Calculated properties

Crystal; Space group; Functional; Result; expt.
MnBaTeO6; P312, No. 149; Boltzmann equation in the hybrid HSE06; "HSE06 BTE fraction of phonon thermal conductivity arising from intermode tunneling at room temperature 1.66 %; average phonon broadening relative to mode frequency at room temperature from the BTE with the HSE06 hybrid functional 0.84 %"; -
pyrochlore cadmium pyrotantalate; -; Boltzmann equation in the hybrid HSE06; "HSE06 BTE fraction of phonon thermal conductivity arising from intermode tunneling at room temperature 45.27 %; lattice thermal conductivity anisotropy ratio κ_max/κ_min at room temperature (BTE, HSE06) 1.00; phonon thermal conductivity κph in the direction where it is lowest, from the Boltzmann equation with HSE06 at room temperature 1.96 W/(m K); average phonon broadening relative to mode frequency at room temperature from the BTE with the HSE06 hybrid functional 7.12 %; orientation-averaged phonon thermal conductivity at room temperature calculated with the HSE06 hybrid functional 1.96 W/(m K)"; -
zinc-blende GaAs; F-43m; Boltzmann equation in the hybrid HSE06; "HSE06 BTE fraction of phonon thermal conductivity arising from intermode tunneling at room temperature 0.28 %; lattice thermal conductivity anisotropy ratio κ_max/κ_min at room temperature (BTE, HSE06) 1.00; phonon thermal conductivity κph in the direction where it is lowest, from the Boltzmann equation with HSE06 at room temperature 45.05 W/(m K); average phonon broadening relative to mode frequency at room temperature from the BTE with the HSE06 hybrid functional 0.48 %; orientation-averaged phonon thermal conductivity at room temperature calculated with the HSE06 hybrid functional 45.05 W/(m K)"; thermal conductivity 0.46 W/(cm K) (300 K)
MgZn3O4; Cm; Boltzmann equation in the hybrid HSE06; "HSE06 BTE fraction of phonon thermal conductivity arising from intermode tunneling at room temperature 0.55 %; HSE06 anisotropy ratio (max/min) of the lattice thermal conductivity at room temperature 1.19; κL along the lowest-κL direction (HSE06, 300 K) 30.67 W/(m K); mean fractional phonon linewidth ⟨Γ/ω⟩ at room temperature from HSE06 0.9 %; average lattice thermal conductivity at room temperature from the Boltzmann transport equation (HSE06) 32.64 W/(m K)"; -